DFT results

When Ti2CoCuSn2 (space group P3m1) is calculated with PBE, the E$_{f}$ is -0.22 eV per atom.